Simulation summary

We ran vdW-DF-cx on a (001)-oriented PaTe3 surface in P21/m and found that its workfunction is 4.8 eV.
When a (130)-oriented Zr3GeN surface in Cmcm is calculated with DFT-r2SCAN, the workfunction is 3.8 eV.
We ran DFT-r2SCAN on the (110) surface of CaIrSi in P213 and found that its workfunction is 2.8 eV.
When a (10-14)-oriented TaNb2Re3 surface in P-3m1 is calculated with DFT-r2SCAN, the workfunction is 4.0 eV.
We ran DFT-r2SCAN on a (211)-oriented B2 RhAl surface and found that its workfunction is 4.6 eV.
When the (211) surface of Mo3Zn in Pm-3n is calculated with DFT-r2SCAN, the workfunction is 4.2 eV.
We ran DFT-r2SCAN on a (010)-oriented Mn3As surface in Cmcm and found that its workfunction is 3.6 eV.
When a (0001)-oriented Pd2Cu surface in P-3m1 is calculated with DFT-r2SCAN, the workfunction is 5.2 eV.